Crystal, Space group, System, Functional, Remark, Result
4H-SiC, #186, "Tc incorporated on the Si sublattice, 4H polytype, charge +1, spin 1, on the quasi-cubic site of Si, about C3v symmetry, nucleus: C with 4 Si at 1.88 to 1.89 Å, 4.81 Å from the atom with the most spin, mean of 3 alike", DD-PBE0 on HSE06 geometries, -, A_iso(¹³C) 1.19 MHz; b(¹³C) (where A∥ = a + 2b) 0.39 MHz; net spin within the atom's Voronoi cell 0.005 electrons
HCOOH* dissociation into HCOO* + H* on the Ir(111) surface at an acac coverage of 1.9 nm⁻², -, "1.61 nm² cell, acac: acetylacetonate", r2SCAN+rVV10//rev-vdW-DF2, the same calculation in rev-vdW-DF2 missed its lab check on clean surfaces' barriers; the clean surface's cell may differ in width, "transition-state destabilization relative to the clean surface, both energies referenced to the gas (positive = less stable) 0.01 eV"
CH3 on Al-terminated RuAl(100) pre-covered with 3.1 Cp nm⁻², -, 1.61 nm² cell, r2SCAN+rVV10//rev-vdW-DF2, the same calculation in rev-vdW-DF2 missed its lab check on clean surfaces; the clean surface's cell may differ in width, ΔΔE_ads vs. clean surface (positive = weaker binding) 0.29 eV
hafnium carbide (HfC), #225, Ge interstitial migration, RPBE on r2SCAN geometries, not checked against measurements, "activation energy for migration in three dimensions 2.93 eV; highest saddle-point energy along the Ge diffusion path relative to bulk Ge 9.49 eV; ΔE (true interstitial − most stable form, on a host atom's site) 1.14 eV; migration barrier for purely interstitial diffusion, without occupying a host lattice site 1.80 eV"
Al4Sb3As, #215, "interstitial Fe, an ordered alloy", DFT-HSE06, "a lower state may be missing; spin-orbit coupling matters here, and is left out; a less sure level; may be too deep; less sure for a partly filled d or f shell; this method missed its lab check", (1+/0) defect level above the top of the valence band 1.38 eV; (1+/0) defect level below the bottom of the conduction band 0.05 eV
clean Si0.25Ge0.75(001)-2×1, -, "band of the Si-C stretch of CH3 bonded to Si (mixed with the wag of SiH2 bonded to C and Si; one mode per cell) at the reacting site after the step SiH3CH3(g) → SiH2CH3* + H* (at the two atoms of one dimer (bare Si and bare Si)), 2.5 nm² cell", r2SCAN+rVV10, the product may have lower forms, harm. freq. 708 1/cm; ν̃_harm with H replaced by ²H 630 1/cm
AlAs, F-43m, "Si on Al's site at the Al core of the 90° Shockley partial, Burgers vector 1/6⟨112⟩, line along ⟨110⟩, glide plane (111), core structure: glide set, with the double-period reconstruction, one defect per 16.1 Å of line", HSE06 on r2SCAN geometries, "the same calculation in r2SCAN missed its lab check in Si; includes the potential of a charged line, which depends on the cell", "defect–dislocation binding energy at EF = EV + 0.94 eV, positive for attraction 1.16 eV; defect–dislocation binding energy at EF = EV + 1.68 eV, positive for attraction 1.16 eV"
"gallium zinc oxide (amorphous, 2 Ga per 1 Zn)", -, "O atom (bonded to 1 Ga and 2 Zn; 2.79 Å from the defect) at interstitial H (charge -1; as a hydroxyl; nearest metals Zn at 2.3 Å, Ga at 2.5 Å, Ga at 3.1 Å, Zn at 3.4 Å and Ga at 3.4 Å)", DFT-r2SCAN, such values missed their lab check; a learned potential made the glass; metals trap two of the electrons, ¹⁷O NMR quadrupolar coupling parameter C_Q 5.97 MHz; quadrupolar asymmetry parameter ηQ 0.65
amorphous InGaZnO4 generated with a cooling rate of 3 K/ps, -, "O atom (bonded to 3 In and 1 Ga; 3.73 Å from the defect) at interstitial H (charge -1; as a hydroxyl; nearest metals Ga at 2.4 Å, Zn at 2.4 Å, In at 2.5 Å, In at 2.8 Å and Ga at 3.3 Å)", LAK on r2SCAN geometries, "such values missed their lab check; a learned potential made the glass; it may ionize in a larger cell; metals trap two of the electrons, and in HSE06 such forms are almost never as stable as charge +1; includes a lasting rearrangement of the glass", ¹⁷O NMR quadrupolar coupling parameter C_Q -1.86 MHz
the product complex of the gas-phase protolysis IrF6 + CH3CH2OH → Ir(CH3CH2O)F5 + HF, -, quartet, ωB97X-D3(BJ), -, iridium–fluorine distance for the bond that the reaction cleaves 3.64 Å; Mayer bond order of the Ir–F bond broken in the reaction 0.03; hydrogen–oxygen distance for the bond that the reaction cleaves 2.80 Å; Mayer bond order of the H–O bond broken in the reaction 0.00; Ir–O separation for the bond created by the reaction 1.85 Å; Mayer bond order of the new Ir–O bond made by the reaction 1.12
reaction Al(CH3)3* → Al(CH3)2* + CH3* on Al/Cu-terminated η2-CuAl(001) (axes b < c < a), -, -, rev-vdW-DF2, this method puts whole depositions too far uphill, "surface reaction energy ΔE, each adsorbate in its own cell -0.28 eV"
bare (110)-oriented surface of rutile-structured TiO2, -, "surface Ti atom (bonded to 5 O, and to O of the adsorbate; 1.0 Å below the adsorbate-free surface's top heavy atom) beside the adsorbed product of the step MeOH → OMe* + H* (MeOH dissociates at a bond to H), coverage 0.87 per nm²", r2SCAN+rVV10, the product may have lower forms, Ti-O bond length (min) 1.96 Å; longest Ti–O bond length 2.23 Å; Ti–O bond length to the adsorbate 1.80 Å
Nb in place of one W atom 5.1 Å below the Si-terminated tetragonal WSi2(112) surface, -, -, r2SCAN+rVV10 on rescaled rev-vdW-DF2 geometries, the same calculation in rev-vdW-DF2 missed its lab check on pure metals, formation energy of substitutional Nb on the W site (referenced to the elemental solids) -0.30 eV
aluminum antimonide (AlSb), #216, "in shear on (111) along [11-2], other stresses relaxed", DFT-PBEsol, -, shear stress based on instantaneous area at a shear strain γ of 1.4% 0.32 GPa; shear stress based on instantaneous area at a shear strain γ of 3.5% 0.79 GPa; shear stress based on instantaneous area at a shear strain γ of 7% 1.47 GPa; shear stress based on instantaneous area at a shear strain γ of 10.5% 2.04 GPa; shear stress based on instantaneous area at a shear strain γ of 14% 2.52 GPa; shear stress based on instantaneous area at a shear strain γ of 17.5% 2.89 GPa
Si-terminated hexagonal MoSi2(10-11) with one Mo atom 1.2 Å below the surface replaced by Ag, -, Ag relaxes off the site, r2SCAN+rVV10 on rescaled rev-vdW-DF2 geometries, the same calculation in rev-vdW-DF2 missed its lab check on pure metals, "formation energy of substitutional Ag on the Mo site (referenced to the elemental solids) 2.19 eV; E_seg (vs. equivalent site 4.6 Å deep, negative when this site is preferred) -1.53 eV"
"dimerized Si(100) (2×1) with a monolayer of F, one on each dimer atom", -, "S atom (in F4S, which has no bond to the surface; bonded to 4 F) of reacted SF6 (split into F4S (with no bond to the surface) and 2 × F (on Si)), coverage 0.85 per nm²", HSE06 ΔSCF on r2SCAN+rVV10 geometries, "not checked against measurements; other products may be lower; less sure, as electrons probably drifted into a level that the hole pulls down; a charge-transfer final state, so the main line may lie higher", S 2p3/2 binding energy shift relative to S bonded to 6 F in gas-phase SF6 -4.27 eV
Cl_O defect in a-Ga-Zn-O (Ga/Zn = 5/1), -, -, DFT-r2SCAN, a learned potential made the glass; not checked against measurements; the sites that gave a value needn't be typical, "RMS deviation of the O vacancy filling reaction energy from its site average (source ½Cl2, q = +2 unfilled and +1 filled, electron chemical potential at the CBM) 0.66 eV"
polar orthorhombic (Pca21) ZrO2 with Y on 6.25% of the cation sites and H on 3.12% of the anion sites, -, "stress-free, one quasi-random Zr30Y2O62H2 cell, uniform polarization reversal through the tetragonal structure", HSE06 on r2SCAN+rVV10 geometries, -, computed band gap (at the transition state) 5.56 eV
amorphous oxide with a metal composition of In:Ga:Zn = 2:1:2, -, "O atom (bonded to 1 In, 1 Ga and 1 Zn; 3.69 Å from the defect) at an O vacancy with one H 2.2 Å away (charge -1; as H on metal; the missing O was bonded to 2 In and 1 Zn; the metals nearest to the vacant site are Zn at 1.7 Å, In at 2.0 Å, In at 2.4 Å, Zn at 2.9 Å and Ga at 3.5 Å)", LAK on r2SCAN geometries, "such values missed their lab check; a learned potential made the glass; metals trap two of the electrons, and in HSE06 such forms are almost never as stable as charge +1", ¹⁷O NMR quadrupolar coupling parameter C_Q 4.50 MHz
"2D NbOI2 (monolayer, NbOI2 prototype)", -, "at -1% biaxial strain, relaxed from a polar start", DFT-r2SCAN, not checked against measurements, "E_VBM − E_vac (top side) -5.532 eV; EC − E_vac,top -4.424 eV"
titanium aluminum carbide (Ti2AlC), #194, Pd interstitial migration, PBEsol on r2SCAN geometries, not checked against measurements, "migration energy in the (001) plane 0.47 eV; upper bound on the barrier to 3D long-range migration, Em 7.39 eV; highest saddle-point energy along the Pd diffusion path relative to bulk Pd 0.29 eV"
amorphous oxide with a metal composition of In:Ga:Zn = 1:2:1, -, "O atom (of a hydroxyl; neighbours Ga at 1.93 Å (which has 4 O), Zn at 1.98 Å (4 O), In at 2.43 Å (6 O); H at 0.985 Å; 0.99 Å from the defect) at an O vacancy holding two H (charge +2; as one H on metal and a hydroxyl; the missing O was bonded to 2 Ga and 1 Zn; nearest metals Ga at 1.6 Å, Zn at 2.7 Å, Ga at 2.8 Å, Ga at 2.8 Å and Ga at 3.1 Å)", HSE06 ΔSCF on r2SCAN geometries, "a learned potential made the glass; without the cell's charged background, about 0.2 eV higher per unit of positive charge", ΔEB(O 1s) with respect to the pristine-film O average 1.88 eV
β-Ga2O3, #12, "Mg incorporated on the Ga sublattice neighboring Si incorporated on the Ga sublattice, charge 0, at a 6-fold site of Ga and a 4-fold site of Ga, C1 symmetry, local vibrational mode: the 2nd highest of 4, mainly a stretch of O-Si", HSE06 at r2SCAN's lattice, "its lab check passed, but had no case like this", harm. freq. 892 1/cm
TiSi2, Cmcm, "Ni migration by the vacancy mechanism, on Si's site, paired with a vacancy of Si, axes a < c < b", optB86b-vdW on r2SCAN geometries, the same calculation in r2SCAN missed its lab check, activation energy for diffusion with a frozen-in vacancy concentration 1.46 eV